| Formula | System | Functional | Remark | Result |
|---|---|---|---|---|
| gaseous SiMe2F2 | name: difluorodimethylsilane | ωB97M-V//ωB97X-D3(BJ) | - | cation energy change on optimisation from the neutral molecule's geometry -0.72 eV |
| gaseous SnH(OMe)2 | name: hydridodimethoxotin | ωB97M-V//ωB97X-D3(BJ) | - | cation energy change on optimisation from the neutral molecule's geometry -1.05 eV; ΔE for anion relaxation from the neutral equilibrium structure -0.73 eV |
| gaseous Hf(CH2tBu)Cl3 | name: trichloro(neopentyl)hafnium | ωB97M-V//ωB97X-D3(BJ) | - | ΔE for cation relaxation from the neutral equilibrium structure to a rearranged structure -0.89 eV; ΔE for anion relaxation from the neutral equilibrium structure -0.54 eV |
| gaseous AsHMe2 | name: dimethylarsine | ωB97M-V//ωB97X-D3(BJ) | - | cation energy change on optimisation from the neutral molecule's geometry -0.64 eV |
| gaseous GaPhCl2 | name: dichloro(phenyl)gallium | ωB97M-V//ωB97X-D3(BJ) | - | cation energy change on optimisation from the neutral molecule's geometry -0.22 eV; ΔE for anion relaxation from the neutral equilibrium structure -1.02 eV |
| gaseous Ir(CO)(PH3) | name: carbonyl(phosphine)iridium | ωB97M-V//ωB97X-D3(BJ) | - | cation energy change on optimisation from the neutral molecule's geometry -0.37 eV; ΔE for anion relaxation from the neutral equilibrium structure -0.37 eV |
| gaseous AlH(NMe2)2 | name: bis(dimethylamido)hydridoaluminium | ωB97M-V//ωB97X-D3(BJ) | - | cation energy change on optimisation from the neutral molecule's geometry -0.25 eV |
| gaseous ScH2 | name: scandium dihydride | ωB97M-V//ωB97X-D3(BJ) | a ground state's spin is unsure | cation energy change on optimisation from the neutral molecule's geometry -0.20 eV |